Calculated properties

vdW-DF3-opt1 run on hexagonal palladium iridium germanide (PdIrGe) [No. 186] finished: V/N = 15 Å³ per atom
PBEsol run on monoclinic Mg3ZnSi2O8 [No. 8] finished: V/N = 9 Å³ per atom